Simulation summary

According to HSE, the (N_i–N_i) defect complex in m-hafnium oxide (lowest formation energy configuration for each q) (remark: not checked against measurements) has a lowest principal value of the elastic dipole (positive if it expands the crystal) (charge +4, Fermi level at the valence band top) of 13.1 eV, a middle principal value of the elastic dipole (positive if it expands the crystal) (charge +4, Fermi level at the valence band top) of 16.9 eV and a highest principal value of the elastic dipole (positive if it expands the crystal) (charge +4, Fermi level at the valence band top) of 25.3 eV. At the r²SCAN level, the point defect N_i in rhombohedral perovskite lanthanum aluminate (most stable configuration on the diffusion path) (remark: rough, as the host's stress is far from linear; a rival form or path lies close; not checked against measurements) shows a lowest principal value of the elastic dipole (positive if it expands the crystal) (charge -1, Fermi level at the valence band top) of 9.1 eV, a middle principal value of the elastic dipole (positive if it expands the crystal) (charge -1, Fermi level at the valence band top) of 17.6 eV and a highest principal value of the elastic dipole (positive if it expands the crystal) (charge -1, Fermi level at the valence band top) of 32.0 eV. At the r²SCAN level, the point defect Ge_N in wurtzite aluminum nitride (lowest formation energy configuration for each q) (remark: not checked against measurements) shows a lowest principal value of the elastic dipole (positive if it expands the crystal) (charge 0) of 20.2 eV, a middle principal value of the elastic dipole (positive if it expands the crystal) (charge 0) of 25.4 eV and a highest principal value of the elastic dipole (positive if it expands the crystal) (charge 0) of 27.2 eV. At the r²SCAN level, interstitial Mg in monoclinic ZrO2 (space group P21/c) (in the lowest form on its migration path) (remark: a rival form or path lies close; not checked against measurements) shows a lowest principal value of the elastic dipole (positive if it expands the crystal) (charge +2, Fermi level at the valence band top) of -2.5 eV, a middle principal value of the elastic dipole (positive if it expands the crystal) (charge +2, Fermi level at the valence band top) of 9.1 eV and a highest principal value of the elastic dipole (positive if it expands the crystal) (charge +2, Fermi level at the valence band top) of 16.6 eV. At the r²SCAN level, the point defect K_i in corundum (alumina) (most stable configuration on the diffusion path) (remark: a rival form or path lies close; not checked against measurements) shows a lowest principal value of the elastic dipole (positive if it expands the crystal) (charge +1, Fermi level at the valence band top) of 32.1 eV, a middle principal value of the elastic dipole (positive if it expands the crystal) (charge +1, Fermi level at the valence band top) of 36.9 eV and a highest principal value of the elastic dipole (positive if it expands the crystal) (charge +1, Fermi level at the valence band top) of 50.3 eV. At the DD-r2SCAN level, N on C's site next to a vacancy of C in 4H-SiC (space group P63mc) (in its lowest form at each charge) (remark: not checked against measurements) shows a lowest principal value of the elastic dipole (positive if it expands the crystal) (charge 0) of -24.5 eV, a middle principal value of the elastic dipole (positive if it expands the crystal) (charge 0) of -3.1 eV and a highest principal value of the elastic dipole (positive if it expands the crystal) (charge 0) of 15.9 eV. According to DD-r2SCAN, the (V_Si–F_i) defect complex in c-silicon (lowest formation energy configuration for each q) has a lowest principal value of the elastic dipole (positive if it expands the crystal) (charge +1, Fermi level at the valence band top) of -2.7 eV, a middle principal value of the elastic dipole (positive if it expands the crystal) (charge +1, Fermi level at the valence band top) of -2.7 eV and a highest principal value of the elastic dipole (positive if it expands the crystal) (charge +1, Fermi level at the valence band top) of 8.4 eV. According to HSE, the point defect Pd_Ga in wurtzite gallium nitride (space group P6_3mc) (lowest formation energy configuration for each q) (remark: not checked against measurements) has a lowest principal value of the elastic dipole (positive if it expands the crystal) (charge -1, Fermi level at the valence band top) of 5.6 eV, a middle principal value of the elastic dipole (positive if it expands the crystal) (charge -1, Fermi level at the valence band top) of 7.7 eV and a highest principal value of the elastic dipole (positive if it expands the crystal) (charge -1, Fermi level at the valence band top) of 10.9 eV. At the HSEsol level, the (Al_Zn–Li_Zn) defect complex in IGZO (space group P2/m) (cation-ordered structure, lowest-energy configuration for each charge state) (remark: the supercell may bias an open shell's anisotropy; not checked against measurements) shows a lowest principal value of the elastic dipole (positive if it expands the crystal) (charge +1, Fermi level at the valence band top) of -9.4 eV, a middle principal value of the elastic dipole (positive if it expands the crystal) (charge +1, Fermi level at the valence band top) of -7.2 eV and a highest principal value of the elastic dipole (positive if it expands the crystal) (charge +1, Fermi level at the valence band top) of 0.2 eV. According to HSE, the (Al_Si–V_N) defect complex in beta-silicon nitride (space group P6_3/m) (lowest formation energy configuration for each q) (remark: not checked against measurements) has a lowest principal value of the elastic dipole (positive if it expands the crystal) (charge +2, Fermi level at the valence band top) of 8.2 eV, a middle principal value of the elastic dipole (positive if it expands the crystal) (charge +2, Fermi level at the valence band top) of 16.0 eV and a highest principal value of the elastic dipole (positive if it expands the crystal) (charge +2, Fermi level at the valence band top) of 21.4 eV. According to HSE, the point defect Bi_Si in α-quartz silica (lowest formation energy configuration for each q) (remark: the supercell may bias an open shell's anisotropy; not checked against measurements) has a lowest principal value of the elastic dipole (positive if it expands the crystal) (charge 0) of -0.7 eV, a middle principal value of the elastic dipole (positive if it expands the crystal) (charge 0) of 5.8 eV and a highest principal value of the elastic dipole (positive if it expands the crystal) (charge 0) of 8.0 eV. According to HSE, the (C_O–N_O) defect complex in c-indium oxide (lowest formation energy configuration for each q) (remark: not checked against measurements) has a lowest principal value of the elastic dipole (positive if it expands the crystal) (charge +3, Fermi level at the valence band top) of 12.9 eV, a middle principal value of the elastic dipole (positive if it expands the crystal) (charge +3, Fermi level at the valence band top) of 13.8 eV and a highest principal value of the elastic dipole (positive if it expands the crystal) (charge +3, Fermi level at the valence band top) of 16.5 eV. At the GGA-PBEsol level, the point defect In_Ti in C54 titanium disilicide (remark: not checked against measurements) shows a lowest principal value of the elastic dipole (positive if it expands the crystal) of 5.6 eV, a middle principal value of the elastic dipole (positive if it expands the crystal) of 9.2 eV and a highest principal value of the elastic dipole (positive if it expands the crystal) of 13.5 eV. At the HSE level, the point defect Ru_Zn in wurtzite zinc oxide (space group P6_3mc) (lowest formation energy configuration for each q) (remark: not checked against measurements) shows a lowest principal value of the elastic dipole (positive if it expands the crystal) (charge +2, Fermi level at the valence band top) of 6.0 eV, a middle principal value of the elastic dipole (positive if it expands the crystal) (charge +2, Fermi level at the valence band top) of 11.0 eV and a highest principal value of the elastic dipole (positive if it expands the crystal) (charge +2, Fermi level at the valence band top) of 11.0 eV. At the r²SCAN level, the point defect Ar_i in hexagonal lanthanum oxide (most stable configuration on the diffusion path) (remark: a rival form or path lies close; not checked against measurements) shows a lowest principal value of the elastic dipole (positive if it expands the crystal) (charge 0) of 6.3 eV, a middle principal value of the elastic dipole (positive if it expands the crystal) (charge 0) of 15.7 eV and a highest principal value of the elastic dipole (positive if it expands the crystal) (charge 0) of 15.7 eV. At the HSE level, the (F_O–N_O) defect complex in monoclinic gallium oxide (lowest formation energy configuration for each q) (remark: not checked against measurements) shows a lowest principal value of the elastic dipole (positive if it expands the crystal) (charge 0) of 4.4 eV, a middle principal value of the elastic dipole (positive if it expands the crystal) (charge 0) of 5.2 eV and a highest principal value of the elastic dipole (positive if it expands the crystal) (charge 0) of 5.3 eV. According to DD-r2SCAN, O on N's site next to O on N's site in BN (space group F-43m) (in its lowest form at each charge) (remark: not checked against measurements) has a lowest principal value of the elastic dipole (positive if it expands the crystal) (charge 0) of -13.1 eV, a middle principal value of the elastic dipole (positive if it expands the crystal) (charge 0) of 2.2 eV and a highest principal value of the elastic dipole (positive if it expands the crystal) (charge 0) of 41.7 eV. According to DD-r2SCAN, the (P_Si–H_i) defect complex in hafnium silicate (space group I4_1/amd) (lowest formation energy configuration for each q) (remark: not checked against measurements) has a lowest principal value of the elastic dipole (positive if it expands the crystal) (charge -2, Fermi level at the valence band top) of 3.2 eV, a middle principal value of the elastic dipole (positive if it expands the crystal) (charge -2, Fermi level at the valence band top) of 8.8 eV and a highest principal value of the elastic dipole (positive if it expands the crystal) (charge -2, Fermi level at the valence band top) of 25.2 eV. According to r²SCAN, Ga on Cu's site next to a vacancy of Cu in Cu (space group Fm-3m) (in the lowest form on its migration path) (remark: a rival form or path lies close; the same calculation in PBEsol missed its lab check) has a lowest principal value of the elastic dipole (positive if it expands the crystal) of -1.5 eV, a middle principal value of the elastic dipole (positive if it expands the crystal) of -1.5 eV and a highest principal value of the elastic dipole (positive if it expands the crystal) of -1.2 eV. At the RPBE level, Al on Ta's site in θ-TaN (space group P-6m2) (remark: not checked against measurements) shows a lowest principal value of the elastic dipole (positive if it expands the crystal) of -3.9 eV, a middle principal value of the elastic dipole (positive if it expands the crystal) of -3.9 eV and a highest principal value of the elastic dipole (positive if it expands the crystal) of -2.3 eV. At the HSE level, the point defect Y_Hf in ordered Hf0.5Zr0.5O2 (space group Pc) (ordered phase of the alloy, minimum-energy defect configuration at each q) (remark: not checked against measurements) shows a lowest principal value of the elastic dipole (positive if it expands the crystal) (charge -1, Fermi level at the valence band top) of 6.5 eV, a middle principal value of the elastic dipole (positive if it expands the crystal) (charge -1, Fermi level at the valence band top) of 10.0 eV and a highest principal value of the elastic dipole (positive if it expands the crystal) (charge -1, Fermi level at the valence band top) of 13.2 eV.